Compound & Space group & System & Functional & Remark & Mean energy of the phonons coupled to hole capture by a centre of charge 0 [meV] \\
\hline
zincblende GeSi & F4̄3m, No. 216 & Au interstitial (Auᵢ) & r2SCAN with HSE06 band edges & a lower state may be missing; unreliable, as a larger cell changes the relaxation energy greatly & 18 \\